According to r²SCAN, Na₃GaF₆ [Fm3̄m] has a V/N of 13 Å³ per atom.